We ran vdW-DF-cx on Br substituting for Cl (site 1 of 2) in Cs₂NbOCl₅ in I4mm (1 in 20) (remark: doubtful: it includes the strain energy of another functional's geometry) and found that its energy of substitution is 0.38 eV.

We ran r2SCAN meta-GGA on Cl substituting for Se (next to 1 Cd, 2 Pb and 3 Sn) in lead cadmium tin selenide (PbCdSn₂Se₄) in P2/m (1 in 16) (remark: doubtful: the cells may differ in a second way, such as a distortion that only some of them made, so their differences needn't come from the stated change) and found that its energy of substitution is -0.28 eV.

When W substituting for Ru in orthorhombic RuB₂ (1 in 8) is calculated with DFT (PBEsol), the energy of substitution is -0.24 eV.

When vanadium substituting for Mo (8-fold site) in Nb₃WMo₂Co₇ intermetallic in R3m (1 in 8) is calculated with DFT (PBEsol), the energy of substitution is -0.24 eV.

We ran r2SCAN meta-GGA on Cr substituting for Sn in Cu3Au-type Ni₃Sn (1 in 8) and found that its energy of substitution is 0.99 eV.

When Ag substituting for Rh in Mg3Rh2PdIn3 in P-62m (1 in 6) is calculated with r2SCAN+rVV10, the energy of substitution is 0.89 eV.

When In substituting for Mg (4-fold site) in Mg₃BN₃ in P4/mmm (1 in 24) is calculated with r2SCAN+rVV10, the energy of substitution is 2.60 eV.

We ran DFT (PBEsol) on Ge substituting for Bi (next to 4 Bi and 4 La) in LaGaBi₂ intermetallic in P6/mmm (1 in 24) (remark: doubtful) and found that its energy of substitution is 0.64 eV.

When Sb substituting for In (site 3 of 3) in Pt₃In₂ intermetallic in P6₃/mmc (1 in 16) is calculated with r2SCAN+rVV10 (remark: doubtful: it includes the strain energy of another functional's geometry), the energy of substitution is 0.72 eV.

When Mn substituting for Cd in Cu2CdGeTe4 in I-42m (1 in 5) is calculated with r2SCAN meta-GGA, the energy of substitution is -0.04 eV.

We ran HSE06 hybrid DFT on In substituting for Hg in Cu₂HgSiSTe₃ in Cm (1 in 4) and found that its energy of substitution is 0.34 eV.

When Ni substituting for Co in TiCo₄Pt intermetallic in F4̄3m (1 in 16) is calculated with DFT (PBEsol), the energy of substitution is -0.10 eV.

When Nb substituting for Zr in Zr₂CoZn intermetallic in P4/mmm (1 in 16) is calculated with MACE-MPA-0 (machine-learned potential), the energy of substitution is 0.30 eV.

We ran PET-MAD-S 1.6 (machine-learned potential) on Sn substituting for Sb (site 1 of 3) in delta-Sb₂Te (1 in 24) (remark: doubtful: it includes the strain energy of another functional's geometry) and found that its energy of substitution is 0.08 eV.

We ran HSE06 hybrid DFT on Ni substituting for Cu in copper indium antimonide (Cu₂In₂Sb) in C2/m (1 in 12) and found that its energy of substitution is -0.33 eV.

When W substituting for Nb in NbAu₂ intermetallic in I4/mmm (1 in 9) is calculated with HSE06 hybrid DFT, the energy of substitution is 1.27 eV.

When Pb substituting for Na in potassium sodium gold arsenide (KNa₂Au₃As₂) in R3̄m (1 in 8) is calculated with DFT-LDA (remark: doubtful: it includes the strain energy of another functional's geometry), the energy of substitution is 1.41 eV.

When Mg substituting for Li in layered LiRhO₂ (1 in 13) is calculated with HSE06 hybrid DFT (remark: doubtful: it includes the strain energy of another functional's geometry), the energy of substitution is 0.93 eV.

When Co substituting for Ni (next to 2 In, 6 Ni and 3 Sb) in nickel indium tin antimonide (Ni₆In₂SnSb) in P6̄m2 (1 in 24) is calculated with r2SCAN meta-GGA, the energy of substitution is 0.59 eV.

When Pb substituting for Bi in Ca₂BiSbO₆ in R3 (1 in 4) is calculated with r2SCAN+rVV10 (remark: doubtful: it includes the strain energy of another functional's geometry), the energy of substitution is 0.87 eV.

When Hf substituting for Zr in ZrNbNO₃ in P2₁ (1 in 4) is calculated with PET-OMat-S (machine-learned potential), the energy of substitution is -0.31 eV.

When C substituting for B (next to 4 Ru) in calcium ruthenium cobalt boride (Ca₂Ru₃CoB₄) in P4̄m2 (1 in 16) is calculated with DFT (PBEsol), the energy of substitution is 0.66 eV.

We ran HSE06 hybrid DFT on Pd substituting for Sn in tin sulfide (SnS₂) in I4₁/amd (1 in 8) (remark: doubtful: it includes the strain energy of another functional's geometry) and found that its energy of substitution is 0.58 eV.

When Ge substituting for Sn in SnB2O3F2 in P31m (1 in 8) is calculated with HSE06 hybrid DFT (remark: doubtful: it includes the strain energy of another functional's geometry), the energy of substitution is 0.62 eV.